Simulation summary

We ran DFT-PBEsol on Ti8Nb8Mo15Pb (Immm) and found that its mean density of states in a window of roughly ±0.4 eV centred on E_F is 1.030 states/eV per atom.

We ran vdW-DF-C09 on Cd substituting for Ag (Cd(Ag)) (9-fold site) in CaAg4Al6 (P-6m2) (1 in every 12 substituted) and found that its mean density of states in a window of roughly ±0.4 eV centred on E_F is 0.305 states/eV per atom.